First-principles data

| Formula | Case | Method | Remark | Initial-state Zn 1s binding-energy shift (relative to its element's mean in the defect-free film) [eV] | Initial-state Zn 1s binding-energy shift (relative to the same atom without the defect) [eV] |
|---|---|---|---|---|---|
| amorphous 4:1:1 indium-gallium-zinc oxide | Zn atom (bonded to 3 O; to 4 O without the defect; 1.71 Å from the defect) at an O vacancy with one H 4.2 Å away (charge -1; as H on metal; the missing O was bonded to 1 In and 2 Ga; the metals nearest to the vacant site are Zn at 1.7 Å, In at 1.8 Å, In at 2.3 Å, In at 2.4 Å and Ga at 3.5 Å) | r²SCAN | not checked against measurements; a learned potential made the glass; metals trap two of the electrons, and in HSE06 such forms are almost never as stable as charge +1; without the cell's charged background, about 0.2 eV higher per unit of positive charge; with the core hole its sign may differ | 0.97 | 0.75 |